First-principles data

Formula & Symmetry & Theory & Enthalpy of formation [eV atom⁻¹] \\
\hline
C4 Ta2 Ti1 V1 & I4/mmm & r²SCAN & -0.74 \\